crystal	space group	case	functional	result
rhombohedral In6 O12 W1	#148	uniaxial [11̄00] strain of +1%	r2SCAN	energy difference ΔE with respect to the unstrained lattice 0.546 meV atom⁻¹; axial stress under uniaxial loading (tensile positive) 1.588 GPa
Al1 As1	-	+0.75% (001) biaxial strain	PBE	energy difference ΔE with respect to the unstrained lattice 0.846 meV atom⁻¹; mean in-plane stress σ_∥ (positive = tensile) 0.782 GPa
rhombohedral C1 N3 Ti4	#166	+1.5% (0001) biaxial strain	CHGNet 0.3.0 (machine-learned potential)	energy difference ΔE with respect to the unstrained lattice 4.250 meV atom⁻¹; mean in-plane stress σ_∥ (positive = tensile) 4.683 GPa
orthorhombic S1 Se3 Te1 Zn5	#44	(001)-plane biaxial strain: +1.6%, cell clamped out of plane	PBE	energy difference ΔE with respect to the unstrained lattice 4.542 meV atom⁻¹; mean in-plane stress σ_∥ (positive = tensile) 1.834 GPa
trigonal As2 Ga3 In1 Sb2	#156	+1.6% (0001) biaxial strain	PET-MAD-S 1.6 (machine-learned potential)	energy difference ΔE with respect to the unstrained lattice 4.748 meV atom⁻¹; mean in-plane stress σ_∥ (positive = tensile) 1.706 GPa
orthorhombic Co1 Fe3 Ni8	#47	-2.4% (001) biaxial strain	MACE-MPA-0 (machine-learned potential)	energy difference ΔE with respect to the unstrained lattice 12.66 meV atom⁻¹; mean in-plane stress σ_∥ (positive = tensile) -8.049 GPa
trigonal Cd2 S1 Se1	#156	uniaxial [0001] strain of +0.5%	PBEsol	energy difference ΔE with respect to the unstrained lattice 0.108 meV atom⁻¹; axial stress under uniaxial loading (tensile positive) 0.326 GPa
monoclinic Hg3 Se8 Zn5	#6	-1% (001) biaxial strain	Stillinger-Weber (force field)	energy difference ΔE with respect to the unstrained lattice 1.770 meV atom⁻¹; mean in-plane stress σ_∥ (positive = tensile) -1.146 GPa
cubic Ba2 O6 Ti1 Zr1	#225	under uniaxial strain of +3% in the [001] direction, other dimensions fixed	PET-OMAD-S (machine-learned potential)	energy difference ΔE with respect to the unstrained lattice 10.14 meV atom⁻¹; axial stress under uniaxial loading (tensile positive) 7.670 GPa
monoclinic Al3 As6 Ga1 In2	#8	(010)-plane biaxial strain: +2%, cell clamped out of plane	PBE	energy difference ΔE with respect to the unstrained lattice 8.663 meV atom⁻¹; mean in-plane stress σ_∥ (positive = tensile) 2.650 GPa
tetragonal Ga1 In2 P3	#119	-3% (001) biaxial strain	r2SCAN	energy difference ΔE with respect to the unstrained lattice 15.64 meV atom⁻¹; mean in-plane stress σ_∥ (positive = tensile) -3.608 GPa
coesite (SiO2)	C2/c	+2.25% biaxial strain in the (001) plane	PET-OMat-S (machine-learned potential)	energy difference ΔE with respect to the unstrained lattice 7.893 meV atom⁻¹; mean in-plane stress σ_∥ (positive = tensile) 4.746 GPa